First-principles data

| compound | case | method | remark | result |
|---|---|---|---|---|
| 2H-WS$_2$ (P63/mmc) substitutionally doped with vanadium to 7.7×10²⁰ cm⁻³ (4.17% of the tungsten sites) | bulk layered host at its undoped r2SCAN+rVV10 lattice constants, regularly spaced neutral dopants, without spin-orbit effects | LAK on r²SCAN+rVV10 geometries | not checked against measurements | band velocity at E$_F$ normalised to the undoped value after correction for band folding by the dopant array 0.96; Bloch spectral weight of the unfolded band at the Fermi level E$_F$ 88 %; site-projected band weight on V (Fermi surface) 12 %; wavefunction weight of the undoped band on the replaced atom at k$_F$ 2.9 % |
| Al-substituted 4H-SiC (P63mc, dopant concentration 7.6×10²⁰ cm⁻³, 1.56% of C positions) | periodically repeated neutral dopants, h site coordinated by 4 Si, r2SCAN lattice constants of the pristine host, site symmetry 3m, no SOC | TASK on r²SCAN geometries | not checked against measurements; another form is close in energy, and other methods may prefer it | band velocity relative to the undoped band's (corrected for the array's band folding, valence band, at the level that one hole per dopant would reach) 0.92; percentage of spectral weight left in the unfolded valence band at the level reached if each dopant contributed one hole 80 %; share of the band on Al (valence band, at the level that one hole per dopant would reach) 0.3 %; share of the band on the replaced atom before doping (valence band, at the level that one hole per dopant would reach) 1.2 % |
| Si3Ge (P-4m2) with P on 0.694% of the Si sites (2.5×10²⁰ cm⁻³) | ordered alloy, periodic array of neutral dopants, site beside 4 Si, at the undoped r2SCAN lattice, site symmetry -42m, no spin-orbit coupling | TASK on r²SCAN geometries | not checked against measurements; another form is close in energy, and other methods may prefer it | band velocity at E$_F$ normalised to the undoped value after correction for band folding by the dopant array 1; Bloch spectral weight of the unfolded band at the Fermi level E$_F$ 99 %; site-projected band weight on P (Fermi surface) 0.6 %; wavefunction weight of the undoped band on the replaced atom at k$_F$ 0.2 % |
| SiC (polytype 3C, space group F-43m, dopant As, C-site dopant occupancy 3.12%, concentration 1.5×10²¹ cm⁻³) | periodic dopants in charge state q = 0, undoped lattice parameters from r2SCAN, w/o SOC | TASK on r²SCAN geometries | not checked against measurements | band velocity at E$_F$ normalised to the undoped value after correction for band folding by the dopant array 1.01; Bloch spectral weight of the unfolded band at the Fermi level E$_F$ 85 %; site-projected band weight on As (Fermi surface) 3.0 %; wavefunction weight of the undoped band on the replaced atom at k$_F$ 0.9 % |
| zinc-blende SiC (3C, F-43m) containing 7.6×10²⁰ Sb atoms/cm³ in place of 1.56% of the C atoms | periodic dopants in charge state q = 0, undoped lattice parameters from r2SCAN, w/o SOC | HSE06 on r²SCAN geometries | not checked against measurements | band velocity at E$_F$ normalised to the undoped value after correction for band folding by the dopant array 1.02; Bloch spectral weight of the unfolded band at the Fermi level E$_F$ 85 %; site-projected band weight on Sb (Fermi surface) 3.5 %; wavefunction weight of the undoped band on the replaced atom at k$_F$ 0.4 % |
| β-Ga2O3 (C2/m) with Mo on 8.33% of the Ga sites (3.2×10²¹ cm⁻³) | periodic array of neutral dopants, site beside 6 O, at the undoped r2SCAN lattice, no spin-orbit coupling | TASK on r²SCAN geometries | not checked against measurements | v$_{doped}$/v$_{undoped}$ (conduction band velocity, supercell folding corrected, at the filling level for one electron per dopant) 0.84; spectral weight of the unfolded conduction band at the level corresponding to one electron per dopant 79 %; proportion of conduction-band wavefunction weight on Mo sites at E$_F$ assuming one electron per dopant 11 %; pre-doping CB weight on the replaced atom at E$_F$ for 1 e⁻ per dopant 4.1 % |
| In$_2$O$_3$ (cubic, Ia-3) with a substitutional Al content of 9.5×10²⁰/cm³ (3.12% of In lattice sites) | dopants: neutral and periodic, site neighbors: 6 O, lattice: undoped r2SCAN, site symmetry: -3, SOC: off | LAK on r²SCAN geometries | not checked against measurements; another form is close in energy, and other methods may prefer it | v$_{doped}$/v$_{undoped}$ (conduction band velocity, supercell folding corrected, at the filling level for one electron per dopant) 0.99; spectral weight of the unfolded conduction band at the level corresponding to one electron per dopant 99 %; proportion of conduction-band wavefunction weight on Al sites at E$_F$ assuming one electron per dopant 0.5 %; pre-doping CB weight on the replaced atom at E$_F$ for 1 e⁻ per dopant 1.8 % |
| c-Si (Fd-3m) at a substitutional Sn doping level of 2.3×10²⁰ cm⁻³ (atomic fraction 0.463%) | periodic dopants in charge state q = 0, undoped lattice parameters from r2SCAN, w/o SOC | LAK on r²SCAN geometries | not checked against measurements | v$_{doped}$/v$_{undoped}$ (conduction band velocity, supercell folding corrected, at the filling level for one electron per dopant) 1; spectral weight of the unfolded conduction band at the level corresponding to one electron per dopant 99 %; proportion of conduction-band wavefunction weight on Sn sites at E$_F$ assuming one electron per dopant 0.7 %; pre-doping CB weight on the replaced atom at E$_F$ for 1 e⁻ per dopant 0.5 % |
| Si3Ge (P-4m2) with As on 6.25% of the Ge sites (7.5×10²⁰ cm⁻³) | ordered alloy, periodic array of neutral dopants, at the undoped r2SCAN lattice, no spin-orbit coupling | HSE06 on r²SCAN geometries | not checked against measurements | band velocity at E$_F$ normalised to the undoped value after correction for band folding by the dopant array 1; Bloch spectral weight of the unfolded band at the Fermi level E$_F$ 94 %; site-projected band weight on As (Fermi surface) 4.4 %; wavefunction weight of the undoped band on the replaced atom at k$_F$ 1.7 % |
| diamond (Fd-3m) with B on 1.56% of the C sites (2.8×10²¹ cm⁻³) | periodic array of neutral dopants, at the undoped r2SCAN lattice, no spin-orbit coupling | r2SCAN | not checked against measurements | band velocity at E$_F$ normalised to the undoped value after correction for band folding by the dopant array 0.98; Bloch spectral weight of the unfolded band at the Fermi level E$_F$ 90 %; site-projected band weight on B (Fermi surface) 5.3 %; wavefunction weight of the undoped band on the replaced atom at k$_F$ 1.6 % |
| heavily tin-doped GaAs (F-43m, 1.4×10²¹ dopant atoms/cm³ on 6.25% of the gallium sites) | periodic dopants in charge state q = 0, undoped lattice parameters from r2SCAN, w/o SOC | TASK on r²SCAN geometries | not checked against measurements; the mass is rough, as the band is strongly mixed | band velocity at E$_F$ normalised to the undoped value after correction for band folding by the dopant array 0.96 |
| F-43m SiGe containing 2.2×10²⁰ cm⁻³ of In_Ge defects (0.926% of Ge sites) | long-range-ordered alloy, regularly spaced neutral dopants, constrained to the pristine r2SCAN cell, no SO coupling | LAK on r²SCAN geometries | not checked against measurements | band velocity at E$_F$ normalised to the undoped value after correction for band folding by the dopant array 0.95; Bloch spectral weight of the unfolded band at the Fermi level E$_F$ 82 %; site-projected band weight on In (Fermi surface) 4.1 %; wavefunction weight of the undoped band on the replaced atom at k$_F$ 0.5 % |
| GaAs (F-43m) with Te on 6.25% of the As sites (1.4×10²¹ cm⁻³) | periodic array of neutral dopants, at the undoped r2SCAN lattice, no spin-orbit coupling | LAK on r²SCAN geometries | not checked against measurements | band velocity at E$_F$ normalised to the undoped value after correction for band folding by the dopant array 0.99; Bloch spectral weight of the unfolded band at the Fermi level E$_F$ 98 %; site-projected band weight on Te (Fermi surface) 4.2 %; wavefunction weight of the undoped band on the replaced atom at k$_F$ 2.4 % |
| As-substituted 4H-SiC (P63mc, dopant concentration 7.6×10²⁰ cm⁻³, 1.56% of C positions) | periodically repeated neutral dopants, h site coordinated by 4 Si, r2SCAN lattice constants of the pristine host, site symmetry 3m, no SOC | TASK on r²SCAN geometries | not checked against measurements; another form is close in energy, and other methods may prefer it | band velocity at E$_F$ normalised to the undoped value after correction for band folding by the dopant array 1.02; Bloch spectral weight of the unfolded band at the Fermi level E$_F$ 97 %; site-projected band weight on As (Fermi surface) 1.8 %; wavefunction weight of the undoped band on the replaced atom at k$_F$ 0.3 % |
| GaN (space group P6_3mc) doped with 9.2×10²⁰ cm⁻³ of Sn replacing 2.08% of the Ga atoms | periodic dopants in charge state q = 0, undoped lattice parameters from r2SCAN, w/o SOC | TASK on r²SCAN geometries | not checked against measurements | band velocity at E$_F$ normalised to the undoped value after correction for band folding by the dopant array 0.92; Bloch spectral weight of the unfolded band at the Fermi level E$_F$ 74 %; site-projected band weight on Sn (Fermi surface) 9.0 %; wavefunction weight of the undoped band on the replaced atom at k$_F$ 0.8 % |
| Si$_3$Ge (P-4m2) containing 1.5×10²¹ In atoms/cm³ in place of 4.17% of the Si atoms | ordered alloy, periodic array of neutral dopants, site beside 2 Si and 2 Ge, at the undoped r2SCAN lattice, site symmetry mm2, no spin-orbit coupling | LAK on r²SCAN geometries | not checked against measurements; another form is close in energy, and other methods may prefer it; the band is ill-defined at some k-points; the mass is rough, as the band is strongly mixed | band velocity at E$_F$ normalised to the undoped value after correction for band folding by the dopant array 0.96 |
| F-43m GaAs containing 3.4×10²⁰ cm⁻³ of C_As defects (1.56% of As sites) | periodic dopants in charge state q = 0, undoped lattice parameters from r2SCAN, w/o SOC | TASK on r²SCAN geometries | not checked against measurements | band velocity at E$_F$ normalised to the undoped value after correction for band folding by the dopant array 0.98; Bloch spectral weight of the unfolded band at the Fermi level E$_F$ 99 %; site-projected band weight on C (Fermi surface) 0.9 %; wavefunction weight of the undoped band on the replaced atom at k$_F$ 1.2 % |
| 3C-SiC (F-43m) with Ge on 6.25% of the Si sites (3.0×10²¹ cm⁻³) | periodic array of neutral dopants, at the undoped r2SCAN lattice, no spin-orbit coupling | LAK on r²SCAN geometries | not checked against measurements | v$_{doped}$/v$_{undoped}$ (conduction band velocity, supercell folding corrected, at the filling level for one electron per dopant) 0.99; spectral weight of the unfolded conduction band at the level corresponding to one electron per dopant 99 %; proportion of conduction-band wavefunction weight on Ge sites at E$_F$ assuming one electron per dopant 5.4 %; pre-doping CB weight on the replaced atom at E$_F$ for 1 e⁻ per dopant 4.8 % |
| Ta-substituted 2H-MoS$_2$ (P63/mmc, 12.5% of the Mo sublattice, 2.3×10²¹ dopants/cm³) | bulk layered host at its undoped r2SCAN+rVV10 lattice constants, regularly spaced neutral dopants, without spin-orbit effects | LAK on r²SCAN+rVV10 geometries | not checked against measurements; the band is ill-defined at some k-points | band velocity at E$_F$ normalised to the undoped value after correction for band folding by the dopant array 1.04; Bloch spectral weight of the unfolded band at the Fermi level E$_F$ 78 %; site-projected band weight on Ta (Fermi surface) 3.6 %; wavefunction weight of the undoped band on the replaced atom at k$_F$ 7.9 % |
| InAs (F-43m) with Zn on 3.7% of the In sites (6.6×10²⁰ cm⁻³) | periodic array of neutral dopants, at the undoped r2SCAN+rVV10 lattice, no spin-orbit coupling | r2SCAN | not checked against measurements | band velocity at E$_F$ normalised to the undoped value after correction for band folding by the dopant array 0.99; Bloch spectral weight of the unfolded band at the Fermi level E$_F$ 98 %; site-projected band weight on Zn (Fermi surface) 1.7 %; wavefunction weight of the undoped band on the replaced atom at k$_F$ 1.0 % |
| 3C-SiC (F-43m) with In on 3.7% of the C sites (1.8×10²¹ cm⁻³) | periodic array of neutral dopants, at the undoped r2SCAN lattice, no spin-orbit coupling | TASK on r²SCAN geometries | not checked against measurements | band velocity relative to the undoped band's (corrected for the array's band folding, valence band, at the level that one hole per dopant would reach) 0.70; percentage of spectral weight left in the unfolded valence band at the level reached if each dopant contributed one hole 68 %; share of the band on In (valence band, at the level that one hole per dopant would reach) 1.7 %; share of the band on the replaced atom before doping (valence band, at the level that one hole per dopant would reach) 2.7 % |
| c-Ge (Fd-3m) at a substitutional Sn doping level of 8.1×10²⁰ cm⁻³ (atomic fraction 1.85%) | neutral dopants in a periodic supercell, undoped r2SCAN lattice parameters, without SOC, CBM taken at L | TASK on r²SCAN geometries | not checked against measurements | v$_{doped}$/v$_{undoped}$ (conduction band velocity, supercell folding corrected, at the filling level for one electron per dopant) 1; spectral weight of the unfolded conduction band at the level corresponding to one electron per dopant 98 %; proportion of conduction-band wavefunction weight on Sn sites at E$_F$ assuming one electron per dopant 1.3 %; pre-doping CB weight on the replaced atom at E$_F$ for 1 e⁻ per dopant 1.9 % |
| SnO$_2$ (P42/mnm) at a substitutional Ti doping level of 8.6×10²⁰/cm³ (3.12% of Sn positions) | periodic dopants in charge state q = 0, undoped lattice parameters from r2SCAN, w/o SOC | TASK on r²SCAN geometries | not checked against measurements | v$_{doped}$/v$_{undoped}$ (conduction band velocity, supercell folding corrected, at the filling level for one electron per dopant) 0.95; spectral weight of the unfolded conduction band at the level corresponding to one electron per dopant 85 %; proportion of conduction-band wavefunction weight on Ti sites at E$_F$ assuming one electron per dopant 6.9 %; pre-doping CB weight on the replaced atom at E$_F$ for 1 e⁻ per dopant 1.7 % |
| 4H-SiC (P63mc) with Sb on 2.78% of the Si sites (1.3×10²¹ cm⁻³) | periodic array of neutral dopants, site beside 4 C (quasi-cubic), at the undoped r2SCAN lattice, site symmetry 3m, no spin-orbit coupling | r2SCAN | not checked against measurements; another form is close in energy, and other methods may prefer it | band velocity at E$_F$ normalised to the undoped value after correction for band folding by the dopant array 0.99; Bloch spectral weight of the unfolded band at the Fermi level E$_F$ 97 %; site-projected band weight on Sb (Fermi surface) 7.7 %; wavefunction weight of the undoped band on the replaced atom at k$_F$ 1.9 % |
| zinc-blende SiC (3C, F-43m) containing 7.6×10²⁰ Sn atoms/cm³ in place of 1.56% of the Si atoms | periodic dopants in charge state q = 0, undoped lattice parameters from r2SCAN, w/o SOC | r2SCAN | not checked against measurements | v$_{doped}$/v$_{undoped}$ (conduction band velocity, supercell folding corrected, at the filling level for one electron per dopant) 0.99; spectral weight of the unfolded conduction band at the level corresponding to one electron per dopant 99 %; proportion of conduction-band wavefunction weight on Sn sites at E$_F$ assuming one electron per dopant 1.9 %; pre-doping CB weight on the replaced atom at E$_F$ for 1 e⁻ per dopant 1.1 % |
| 4H-SiC (space group P6₃mc) in which Sb replaces 6.25% of the Si atoms (3.0×10²¹ cm⁻³) | uncharged dopants in a regular array, each on a quasi-cubic site next to 4 carbon atoms, r2SCAN lattice as before doping, 3m symmetry at the dopant, SOC ignored | HSE06 on r²SCAN geometries | not checked against measurements; another form is close in energy, and other methods may prefer it | band velocity at E$_F$ normalised to the undoped value after correction for band folding by the dopant array 1; Bloch spectral weight of the unfolded band at the Fermi level E$_F$ 94 %; site-projected band weight on Sb (Fermi surface) 19 %; wavefunction weight of the undoped band on the replaced atom at k$_F$ 4.6 % |
| 4H-SiC (space group P6₃mc) in which Ga replaces 2.08% of the Si atoms (1.0×10²¹ cm⁻³) | periodically repeated neutral dopants, h site coordinated by 4 C, r2SCAN lattice constants of the pristine host, site symmetry 3m, no SOC | LAK on r²SCAN geometries | not checked against measurements; another form is close in energy, and other methods may prefer it | band velocity at E$_F$ normalised to the undoped value after correction for band folding by the dopant array 0.88; Bloch spectral weight of the unfolded band at the Fermi level E$_F$ 82 %; site-projected band weight on Ga (Fermi surface) 4.4 %; wavefunction weight of the undoped band on the replaced atom at k$_F$ 0.6 % |
| 4H-SiC (space group P6₃mc) in which As replaces 6.25% of the Si atoms (3.0×10²¹ cm⁻³) | uncharged dopants in a regular array, each on a quasi-cubic site next to 4 carbon atoms, r2SCAN lattice as before doping, 3m symmetry at the dopant, SOC ignored | LAK on r²SCAN geometries | not checked against measurements; another form is close in energy, and other methods may prefer it | band velocity at E$_F$ normalised to the undoped value after correction for band folding by the dopant array 0.98; Bloch spectral weight of the unfolded band at the Fermi level E$_F$ 85 %; site-projected band weight on As (Fermi surface) 18 %; wavefunction weight of the undoped band on the replaced atom at k$_F$ 4.6 % |
| SnO$_2$ (P42/mnm) at a substitutional Nb doping level of 5.7×10²⁰/cm³ (2.08% of Sn positions) | periodic dopants in charge state q = 0, undoped lattice parameters from r2SCAN, w/o SOC | LAK on r²SCAN geometries | not checked against measurements; dopant states pin the Fermi level, so the carrier count is an estimate | v$_{doped}$/v$_{undoped}$ (conduction band velocity, supercell folding corrected, at the filling level for one electron per dopant) 0.98; spectral weight of the unfolded conduction band at the level corresponding to one electron per dopant 97 %; proportion of conduction-band wavefunction weight on Nb sites at E$_F$ assuming one electron per dopant 0.3 %; pre-doping CB weight on the replaced atom at E$_F$ for 1 e⁻ per dopant 1.2 % |
| c-Ge (Fd-3m) at a substitutional In doping level of 8.1×10²⁰ cm⁻³ (atomic fraction 1.85%) | neutral dopants in a periodic supercell, undoped r2SCAN lattice parameters, without SOC, CBM taken at L | TASK on r²SCAN geometries | not checked against measurements | band velocity at E$_F$ normalised to the undoped value after correction for band folding by the dopant array 0.99; Bloch spectral weight of the unfolded band at the Fermi level E$_F$ 85 %; site-projected band weight on In (Fermi surface) 6.3 %; wavefunction weight of the undoped band on the replaced atom at k$_F$ 1.9 % |
| Ge (Fd-3m) with Bi on 0.781% of the Ge sites (3.4×10²⁰ cm⁻³) | periodic array of neutral dopants, at the undoped r2SCAN lattice, no spin-orbit coupling, conduction band edge taken at L | HSE06 on r²SCAN geometries | not checked against measurements | band velocity at E$_F$ normalised to the undoped value after correction for band folding by the dopant array 0.98; Bloch spectral weight of the unfolded band at the Fermi level E$_F$ 81 %; site-projected band weight on Bi (Fermi surface) 4.9 %; wavefunction weight of the undoped band on the replaced atom at k$_F$ 0.8 % |
| 2H-WS$_2$ (P63/mmc) substitutionally doped with nitrogen to 7.7×10²⁰ cm⁻³ (2.08% of the sulfur sites) | bulk layered host at its undoped r2SCAN+rVV10 lattice constants, regularly spaced neutral dopants, without spin-orbit effects | TASK on r²SCAN+rVV10 geometries | not checked against measurements; the mass is rough, as the band is strongly mixed | band velocity at E$_F$ normalised to the undoped value after correction for band folding by the dopant array 0.91 |